First-principles data

Si4O5N2/Si(001), added F atom (bonded to 1 Si at 1.58 Å; 3.9 Å into the amorphous Si4O5N2 from the interface) at an O vacancy with added 2 F (charge 0; 1.5 Å into the amorphous Si4O5N2 from the interface) in a stack
functional: PBEsol ΔSCF on HSE06 geometries
remark: atoms' shifts narrowly missed their lab check; one small model of the interface
F 1s peak position in binding energy (zero at the Si VBM, one-point experimental calibration): 686.14 eV

fluorinated monoclinic HfO2(-111), with 18.3 F per nm², surface F atom (bonded to Hf, and to Zr of the adsorbate; level with the adsorbate-free surface's top heavy atom) beside intact adsorbed ZrCp(NMe2)3, coverage 0.76 per nm²
functional: HSE06 ΔSCF on r²SCAN+rVV10 geometries
remark: its lab check passed, but had no case like this; the surface is metastable, as it has a lower form; partly dissociated, with a bond stretched by over 18%; a bond of the surface opens
F 1s core-level binding energy (CLBE, from the surface's pre-adsorption vacuum level, aligned to one measured peak): 692.16 eV

adsorbate-free Al(111), F atom (bonded to W, and to Al of the surface; one of 3 alike) of intact adsorbed WF6, coverage 0.91 per nm²
functional: PBEsol ΔSCF on r²SCAN+rVV10 geometries
remark: its lab check passed, but had no case like this; partly dissociated, with a bond stretched by over 18%; at best metastable, as a reacted form is lower
F 1s BE (vs. E_F, one-point calibration to experiment): 685.18 eV

AlN(0001) slab with three F adatoms per four first-layer Al atoms, surface F atom (bonded to Al; 0.1 Å below the adsorbate-free surface's top heavy atom; one of 3 alike) beside reacted HBr (split into Br (on Al) and H (on F)), coverage 1.00 per nm²
functional: r²SCAN ΔSCF on r²SCAN+rVV10 geometries
remark: its lab check passed, but had no case like this; the slab has an unscreened polarization field; the slab's own field lowers the top's lines by roughly 0.55 eV against the substrate's; other products may be lower
F 1s core-level binding energy (CLBE, from the surface's pre-adsorption vacuum level, aligned to one measured peak): 690.46 eV

beta-Si3N4 (0001) (clean surface), F atom (in C2F3; bonded to C; F-C 1.37 Å; one of 2 alike) of reacted hexafluorobutadiene (split into C2F3 (on N and Si), C2F2 (on N and Si) and F (on Si)), coverage 0.67 per nm²
functional: HSE06 ΔSCF on r²SCAN+rVV10 geometries
remark: its lab check passed, but had no case like this; the surface is metastable, as it has a lower form; other products may be lower; less sure, as electrons probably drifted into a level that the hole pulls down
F 1s core-level binding energy (CLBE, from the surface's pre-adsorption vacuum level, aligned to one measured peak): 692.17 eV

bare MgO(100) surface, F atom (bonded to Mg of the surface; one of 2 alike) of reacted NF3 (split into FN (on Mg and O) and 2 × F (on Mg)), coverage 0.71 per nm²
functional: HSE06 ΔSCF on r²SCAN+rVV10 geometries
remark: its lab check passed, but had no case like this; other products may be lower; less sure, as electrons probably drifted into a level that the hole pulls down
F 1s core-level binding energy (CLBE, from the surface's pre-adsorption vacuum level, aligned to one measured peak): 686.74 eV

Ge(100)-(2×1), with one SH and one H on each dimer, and every SH on the same side of the row, F atom (in F5W; bonded to W; F-W 1.89 Å) of the adsorbed product of the step S-H* + WF6 → S-WF5* + HF, coverage 0.78 per nm²
functional: PBEsol ΔSCF on r²SCAN+rVV10 geometries
remark: its lab check passed, but had no case like this; the product may have lower forms; less sure, as electrons probably drifted into a level that the hole pulls down
F 1s core-level binding energy (CLBE, from the surface's pre-adsorption vacuum level, aligned to one measured peak): 689.41 eV

bare monoclinic ZrO2(-111), F atom (bonded to W; F-W 1.83 Å; one of 2 alike) of intact adsorbed WF6, coverage 0.75 per nm²
functional: PBEsol ΔSCF on r²SCAN+rVV10 geometries
remark: its lab check passed, but had no case like this; at best metastable, as a reacted form is lower; less sure, as electrons probably drifted into a level that the hole pulls down
F 1s core-level binding energy (CLBE, from the surface's pre-adsorption vacuum level, aligned to one measured peak): 691.05 eV

bare GaN(10-10) surface, F atom (bonded to N of the surface) of reacted SF6 (split into F3S (on N), F (on N) and 2 × F (on Ga)), coverage 1.01 per nm²
functional: PBEsol ΔSCF on r²SCAN+rVV10 geometries
remark: its lab check passed, but had no case like this; other products may be lower; less sure, as electrons probably drifted into a level that the hole pulls down
F 1s core-level binding energy (CLBE, from the surface's pre-adsorption vacuum level, aligned to one measured peak): 690.66 eV

fluorine-passivated anatase TiO2(101), 5.2 terminal + 5.2 bridging F per nm², surface F atom (bonded to Ti, and to Mo of the adsorbate; level with the adsorbate-free surface's top heavy atom) beside reacted MoO2Cl2 (turned into Cl2FMoO2 (with F from the slab, on F and Ti)), coverage 0.86 per nm²
functional: HSE06 ΔSCF on r²SCAN+rVV10 geometries
remark: its lab check passed, but had no case like this; other products may be lower
F 1s core-level binding energy (CLBE, from the surface's pre-adsorption vacuum level, aligned to one measured peak): 691.52 eV

model 4 of the SiO2/Si(001) interface, added F atom (bonded to 1 Si at 1.57 Å; 1.9 Å into the amorphous SiO2 from the interface) at a Si dangling bond (backed by three O) with added F (charge 0; 2.6 Å into the amorphous SiO2 from the interface) in a stack
functional: HSE06 ΔSCF
remark: atoms' shifts narrowly missed their lab check; one small model of the interface
F 1s peak position in binding energy (zero at the Si VBM, one-point experimental calibration): 686.01 eV

adsorbate-free Ta(110), F atom (in F3Si; bonded to Si) of reacted SiF4 (split into F3Si (on Ta) and F (on Ta)), coverage 0.81 per nm²
functional: PBEsol ΔSCF on r²SCAN+rVV10 geometries
remark: its lab check passed, but had no case like this; other products may be lower
F 1s BE (vs. E_F, one-point calibration to experiment): 685.91 eV

amorphous HfO2/amorphous InGa3Zn2O8 heterostructure, added F atom (bonded to 2 Ga at 1.84 to 2.03 Å with an angle of 136°; 1.7 Å into the amorphous InGa3Zn2O8 from the interface) at an O vacancy with added 2 F (charge 0; 1.4 Å into the amorphous InGa3Zn2O8 from the interface) in a stack
functional: r²SCAN ΔSCF on HSE06 geometries
remark: atoms' shifts narrowly missed their lab check; one small model of the interface; includes a wider rearrangement of the stack
F 1s core-electron binding energy (CEBE) relative to E_v of amorphous InGa3Zn2O8, after one-point calibration to experiment: 683.64 eV

adsorbate-free W(110), F atom (bonded to C; one of 3 alike) of intact adsorbed hexafluorobutadiene, coverage 0.88 per nm²
functional: r²SCAN ΔSCF on r²SCAN+rVV10 geometries
remark: its lab check passed, but had no case like this; at best metastable, as a reacted form is lower
F 1s BE (vs. E_F, one-point calibration to experiment): 685.88 eV

hydroxylated (0001) slab of wurtzite ZnO (bridging OH: 5.6 nm⁻²), F atom (bonded to Cl) of intact adsorbed ClF3, coverage 0.92 per nm²
functional: r²SCAN ΔSCF on r²SCAN+rVV10 geometries
remark: its lab check passed, but had no case like this; the slab has an unscreened polarization field; partly dissociated, with a bond stretched by over 18%; the slab's own field lowers the top's lines by roughly 0.2 eV against the substrate's; at best metastable, as a reacted form is lower; a bond of the surface opens; less sure, as electrons probably drifted into a level that the hole pulls down
F 1s core-level binding energy (CLBE, from the surface's pre-adsorption vacuum level, aligned to one measured peak): 688.23 eV

hydrogen-passivated Si(110) surface with one H per outermost Si atom, F atom (in F2HN, which has no bond to the surface; bonded to N; one of 2 alike) of reacted NF3 (split into F2HN (with H from the slab, with no bond to the surface) and F (on Si)), coverage 0.80 per nm²
functional: PBEsol ΔSCF on r²SCAN+rVV10 geometries
remark: other products may be lower; less sure, as electrons probably drifted into a level that the hole pulls down
F 1s core-level binding energy (CLBE, from the surface's pre-adsorption vacuum level, aligned to one measured peak): 692.22 eV

bare r-SnO2(110) (rutile phase), F atom (in F5Mo; bonded to Mo, and to Sn of the surface) of reacted MoF6 (split into F5Mo (on O and Sn) and F (on Sn)), coverage 0.78 per nm²
functional: HSE06 ΔSCF on r²SCAN+rVV10 geometries
remark: its lab check passed, but had no case like this; other products may be lower; less sure, as electrons probably drifted into a level that the hole pulls down
F 1s core-level binding energy (CLBE, from the surface's pre-adsorption vacuum level, aligned to one measured peak): 692.12 eV

hydroxylated α-Al2O3 (0001) facet with bridge-bonded OH at a surface concentration of 15.3/nm², F atom (in a molecule with no bond to the surface; bonded to H; accepting 2 H bonds from O, donating an H bond to O) of intact adsorbed HF, coverage 0.73 per nm²
functional: PBEsol ΔSCF on r²SCAN+rVV10 geometries
remark: its lab check passed, but had no case like this
F 1s core-level binding energy (CLBE, from the surface's pre-adsorption vacuum level, aligned to one measured peak): 689.73 eV

GaAs(110), with one OH on each top Ga and one H on each top As, F atom (in F5W; bonded to W; F-W 1.85 Å; one of 4 alike) of the adsorbed product of the step O-H* + WF6 → O-WF5* + HF, coverage 0.74 per nm²
functional: HSE06 ΔSCF on r²SCAN+rVV10 geometries
remark: its lab check passed, but had no case like this; the surface is metastable, as it has a lower form; the product may have lower forms; less sure, as electrons probably drifted into a level that the hole pulls down
F 1s core-level binding energy (CLBE, from the surface's pre-adsorption vacuum level, aligned to one measured peak): 690.50 eV

HfO2/SiO2 on Si(001) (model 2), added F atom (bonded to 1 Si at 1.59 Å; 0.7 Å into the amorphous SiO2 from the Si/SiO2 interface at the channel's lower face) at a Si dangling bond (backed by two Si and one O) with added F (charge 0; at the Si/SiO2 interface at the channel's lower face) in a stack
functional: PBEsol ΔSCF on HSE06 geometries
remark: atoms' shifts narrowly missed their lab check; one small model of the interface
F 1s peak position in binding energy (zero at the Si VBM, one-point experimental calibration): 685.63 eV

hydroxylated β-Ga2O3(010), with 5.8 terminal OH and 5.8 bridging OH per nm², F atom (in F6Mo; bonded to Mo; one of 4 alike) of reacted MoF6 (split into F5MoO (with O from the slab, on Ga) and F (on Ga)), coverage 0.73 per nm²
functional: r²SCAN ΔSCF on r²SCAN+rVV10 geometries
remark: its lab check passed, but had no case like this; other products may be lower
F 1s core-level binding energy (CLBE, from the surface's pre-adsorption vacuum level, aligned to one measured peak): 689.72 eV

adsorbate-free Rh(111), F atom (in F5W; bonded to W; F-W 1.89 Å) of the adsorbed product of the step WF6 → WF5* + F*, coverage 1.01 per nm²
functional: r²SCAN ΔSCF on r²SCAN+rVV10 geometries
remark: its lab check passed, but had no case like this; the product may have lower forms; a charge-transfer final state, so the main line may lie higher
F 1s BE (vs. E_F, one-point calibration to experiment): 683.26 eV

Si0.5Ge0.5(100) passivated with OH on the Si end and H on the Ge end of every dimer, switching sides from one dimer to the next in the row, F atom (in F4S, which has no bond to the surface; bonded to S; one of 2 alike) of reacted SF6 (split into F4S (with no bond to the surface) and 2 × F (on Si)), coverage 0.82 per nm²
functional: r²SCAN ΔSCF on r²SCAN+rVV10 geometries
remark: its lab check passed, but had no case like this; one random arrangement of the alloy; other products may be lower; less sure, as electrons probably drifted into a level that the hole pulls down
F 1s core-level binding energy (CLBE, from the surface's pre-adsorption vacuum level, aligned to one measured peak): 692.86 eV

bare (111) slab of bixbyite-phase In2O3, F atom (bonded to 2 In of the surface) of reacted F2 (split into 2 × F (on In)), coverage 0.56 per nm²
functional: HSE06 ΔSCF on r²SCAN+rVV10 geometries
remark: its lab check passed, but had no case like this; other products may be lower
F 1s core-level binding energy (CLBE, from the surface's pre-adsorption vacuum level, aligned to one measured peak): 688.74 eV

clean, distorted cubic TaN(100) surface, F atom (bonded to Ta of the surface) of adsorbed atomic F, coverage 0.65 per nm²
functional: r²SCAN ΔSCF on r²SCAN+rVV10 geometries
remark: its lab check passed, but had no case like this; the thin slab distorts; the surface is metastable, as it has a lower form; the slab is probably too thin, so it may be 0.4 eV off
F 1s BE (vs. E_F, one-point calibration to experiment): 684.34 eV